Q: What does DD-r²SCAN give for F_C–Ge_Si in 4H-CSi (most stable configuration of each charge state) (remark: not checked against measurements)?
A: The relaxation volume (charge +3, Fermi level at the valence band top) is 7.2 Å³, the relaxation volume (charge +3, Fermi level at the conduction band bottom) is 8.6 Å³, the slope of the formation energy with tensile biaxial strain in the (001) plane (charge +3, Fermi level at the valence band top) is -312 meV/%, the slope of the formation energy with tensile strain under uniaxial stress along [100] (charge +3, Fermi level at the valence band top, minimum over orientations) is -138 meV/% and the slope of the formation energy with tensile strain under uniaxial stress along [100] (charge +3, Fermi level at the valence band top, maximum over orientations) is -118 meV/%.

Task: estimate the ωB97M-V/SMD//B3LYP-D4 result for H2O2/HCl oxidation of the Ge-H bond in the germanium cluster model GeH2(GeH3)-H, in water (3 additional explicit water molecules, 1 M preassociated etchant, single-step oxidation) (remark: this method missed its lab check; probably too high, as this functional overestimates saddles with a long O-O bond).
Answer: electronic energy of the transition state relative to the separated reactants (Ge-O forms, H-O forms, Ge-H breaks and O-O breaks) 90.1 kJ/mol

Q: What does r²SCAN+rVV10 on rev-vdW-DF2 geometries give for an ordered monolayer of the carboxylic acid C5H10O2 (R-COOH → RCOO* + H*, R = butyl, H* on a surface anion) on uncoated RuO2(110) substrate (remark: this kind of calculation missed its lab check; r2SCAN+rVV10's magnetism here may be an artefact; at one density or more, not every molecule is bonded to the surface; at one density or more, protons moved, so the layer isn't quite the equation's product; at one density or more, without spin, though the layer may be magnetic)?
A: The packing density with the lowest energy per molecule (out of 2.55, 3.4 and 5.1) is 2.55 molecules/nm².

Q: What does CCSD(T)//ωB97X-D3(BJ) give for the gas-phase dissociative electron attachment e⁻ + HfCl4(OH2) → HfCl4⁻ + H2O (remark: not checked against measurements)?
A: The thermochemical threshold energy at 0 K is -0.51 eV.

Q: What does PBE0-D3(BJ)/SMD//B3LYP-D4 give for aqueous Si–Si hydrolysis of the silicon model cluster SiH2(SiH3)–SiH3 (neat H₂O, direct path not via an adduct, 2 added explicit H₂O) (remark: this method missed its lab check)?
A: The Gibbs energy of the reactant complex relative to the separated reactants (25 °C) is 23.2 kJ/mol, the Gibbs energy of the transition state relative to the separated reactants (Si-O forms, Si-Si breaks and H transfer, 25 °C) is 146.0 kJ/mol and the Gibbs energy of the product complex relative to the separated reactants (25 °C) is -26.2 kJ/mol.

Q: What does r²SCAN with HSE06 band edges give for the Sr_B defect in monoclinic Al7BN8 (Cm, monoclinic) (ordered structure, atoms exchanged with the bulk elements) (remark: not converged with the cell's size; not checked against measurements)?
A: The formation energy with Fermi level in mid gap is 0.51 eV and the most stable charge with Fermi level in mid gap is -1 e.

Q: What does DFT (r2SCAN) give for v_O–v_O in quartz (O2Si) (P3_221, trigonal) (total magnetic moment 0 μB for q = 0 and 1 μB for q = -1, metastable configuration at q = 0)?
A: The mass-weighted displacement ΔQ between the charge states (0/-1) is 3.71 amu^½ Å and the largest displacement of an atom between the charge states (0/-1) is 0.35 Å.

Task: estimate the DD-PBE0 on r²SCAN geometries result for interstitial Au in amorphous HfO2 (mean of per-cell minimum-energy sites) (remark: not checked against measurements; a learned potential made the glass).
Answer: transition level above valence band (+3/+1) 1.59 eV and transition level above valence band (+1/-1) 3.60 eV

Q: What does optB86b-vdW on r²SCAN geometries give for vacancy-assisted Pd migration in hexagonal Os (P6_3/mmc, hexagonal) (replacing osmium, with an osmium-site vacancy as its partner) (remark: not checked against measurements)?
A: The migration barrier (within the (001) plane) is 3.06 eV, the upper bound on the migration barrier (in all three dimensions) is 3.22 eV, the top of the highest hop in which the guest moves (above the lowest guest-vacancy pair) is 2.09 eV and the solute-vacancy binding energy (positive if they attract) is 0.35 eV.

Q: What does r²SCAN on HSE06 geometries give for the Os_Zr defect in monoclinic O2Zr (P2_1/c, monoclinic) (charge +3, spin 1/2, about C1 symmetry, nucleus: Zr with 7 O at 2.04 to 2.30 Å, 3.48 Å from the atom with the most spin) (remark: hardly checked against measurements for such a metal; the isotropic part is numerically unsure by about 3 MHz; the isotropic part lacks core polarization; in a test radical the isotropic part was over 25% off the all-electron value)?
A: The isotropic ⁹¹Zr hyperfine coupling a is -11.9 MHz.

Q: What does r²SCAN+rVV10 give for one Kr atom in Nb2O5 with an amorphous structure (at the top of the barrier in one periodic cell's bottleneck, closest contact 2.62 Å between Kr of the gas and O of the glass, opening centred 1.54 Å from the nearest atom of the undisturbed structure) (remark: a learned potential made the glass; bonds of the glass change; the gas only turns or shifts at the saddle)?
A: The Bader charge of Kr is 0.03 e, the largest displacement of an atom of the glass is 1.53 Å, the strain energy of the glass is 2.00 eV and the strain energy that stays once the gas is removed is 0.20 eV.

Q: What does r²SCAN on r²SCAN+rVV10 geometries give for the reaction Si-O + CH3OH → Si-OCH3 + H-O of one molecule with one Si-O bond in amorphous SiOCN with 11% H (modelled as Si40O40N18C10H14) (at one 1.63 Å bond picked for a low transition state, with the attacked Si bonded to 4 O, and the leaving O to 2 Si at an angle of 144° to the bond) (remark: the same calculation in r2SCAN+rVV10 missed its lab check on reaction energies; the glass is a bond-switching model)?
A: The reaction energy (from the free gas and the empty glass, negative if favourable) is -0.46 eV.

Task: estimate the DFT (LDA) result for SrZrO3 (perovskite, 8 f.u.) with Al-for-Zr substitution (×1) and interstitial H (×1) (lowest-energy config. found, stress = 0, SG P1, pseudocubic a ≤ b ≤ c) (remark: the same calculation in PBEsol on the r2SCAN+rVV10 structure missed its lab check).
Answer: optical permittivity along a 4.61, optical permittivity along b 4.43 and optical permittivity along c 4.59

Q: What does r²SCAN+rVV10 give for polar orthorhombic (Pca2_1) HfO2, Al on 6.25% of cation sites, Gd on 6.25% of cation sites, compensating O vacancies on 3.12% of O sites (zero external stress, random alloy modelled by one Hf28Al2Gd2O62 SQS) (remark: the polar phase is strongly distorted)?
A: The effective coordination number of O is 3.2 and the mean bond length of O is 2.111 Å.

Q: What does LAK on r²SCAN geometries give for an O atom (bonded to 4 Zn; 3.67 Å from the defect) at an O vacancy (charge +2; the missing O was bonded to 1 Ga and 2 Zn; nearest metals Zn at 2.4 Å, Ga at 2.4 Å, Zn at 3.0 Å, Zn at 3.2 Å and Zn at 3.5 Å) in amorphous oxide of Ga and Zn in the atomic ratio 1:2 (remark: such values missed their lab check; a learned potential made the glass)?
A: The quadrupole coupling C_Q of ¹⁷O is -2.54 MHz.

Task: estimate the DFT (r2SCAN) result for tetragonal BaO3Ti (P4mm, tetragonal) (tetragonal perovskite, shear loading on (010) toward [101] with all other stresses fully relaxed) (remark: in r2SCAN the structure is unstable, or nearly so, even before it's strained).
Answer: strain normal to the plane (at 1.4% shear strain) 2.3 %

Q: What does PBE0-D3(BJ)/SMD//B3LYP-D4 give for the aqueous Si(SiH3)(OH)2-H + NH2O⁻ reaction (Si-H cleavage, Si cluster model) (plus 3 explicit H2O, etchant conc. 1 M, proceeding associatively) (remark: this method missed its lab check; a lower path may exist)?
A: The Gibbs energy barrier at 25 °C (largest rise from the reactants or any minimum reached first) is 67.5 kJ/mol and the log10 of the Eyring rate per bond in s⁻¹ (25 °C, 1 mol/L of etchant) is 1.0.

Task: estimate the DFT (LDA) result for w-ZnO:Ca with Ca at 41.7% of cation sites (cell relaxed to zero stress, single Zn28Ca20O48 SQS, all units switched together via the layered hexagonal phase) (remark: not checked against measurements).
Answer: switching barrier 27.9 meV per formula unit, energy of the reversed state relative to the start, with the dopants left in place -7.6 meV per formula unit and spontaneous polarization (half the charge switched along c) 57.4 μC/cm²

Q: What does DFT (r2SCAN) give for MgZnO2 (Pmc21) with Cl on 1.56% of the O sites (6.6×10²⁰ cm⁻³) (ordered alloy, periodic array of neutral dopants, site beside 2 Mg and 2 Zn, at the undoped r2SCAN lattice, site symmetry m, no spin-orbit coupling) (remark: not checked against measurements; another form is close in energy, and other methods may prefer it)?
A: The Fermi level above the conduction band edge (undoped host with as many electrons in jellium) is 0.754 eV.

Q: What does DFT (r2SCAN) give for a Ga atom (bonded to 4 O at 1.82 to 1.91 Å) in non-crystalline In–Ga–Zn oxide with [In]:[Ga]:[Zn] = 1:4:1 (defect-free quenched configuration #8) (remark: such values missed their lab check; a learned potential made the glass)?
A: The quadrupole coupling C_Q of ⁷¹Ga is 15.2 MHz and the field-gradient asymmetry η is 0.86.

Task: estimate the optB88-vdW//rev-vdW-DF2 result for the reaction RuHF4* + H* → RuF4* + H2* on the Al/Ru-terminated RuAl(110) surface (remark: this method puts whole depositions too far uphill).
Answer: reaction energy (each species adsorbed separately) -0.35 eV

Task: estimate the rev-vdW-DF2 result for an ordered monolayer of the carboxylic acid C12H24O3 (R-COOH → RCOO* + ½ H2, R = 11-hydroxyundecyl) on clean silver (111) surface (3.97 molecules/nm², 2 per cell) (remark: this kind of calculation missed its lab check).
Answer: monolayer thickness (from the uncoated surface's top atom to the molecules', not counting H) 12.4 Å

Q: What does HSE06 on r²SCAN geometries give for an O atom (neighbours Ga at 1.82 Å (which has 3 O), Zn at 1.90 Å (4 O), Ga at 1.96 Å (5 O); 3.02 Å from the defect) at an O vacancy holding one H (charge 0; as H on metal; the missing O was bonded to 1 Ga and 3 Zn; nearest metals Zn at 1.8 Å, Zn at 1.9 Å, Ga at 1.9 Å, Ga at 2.9 Å and Zn at 3.0 Å) in amorphous oxide of Ga and Zn in the atomic ratio 1:1 (remark: a learned potential made the glass; it may ionize in a larger cell; this form is never the stable one in HSE06)?
A: The net s spin on the atom (in its PAW sphere) is 0.008 electrons and the net p spin on the atom (in its PAW sphere) is 0.043 electrons.

Q: What does DD-PBE0 on HSE06 geometries give for the Mg_Ge defect in α-quartz GeO2 (P3_121, trigonal) (charge +2, spin 2, about C1 symmetry, nucleus: Mg with 5 O at 2.00 to 2.24 Å, part of the defect, 3.42 Å from the atom with the most spin) (remark: a lower, rearranged state exists; the ground state is unsure; the isotropic part lacks core polarization)?
A: The isotropic ²⁵Mg hyperfine coupling a is 2.29 MHz and the axial ²⁵Mg hyperfine coupling b (A∥ = a + 2b) is 0.05 MHz.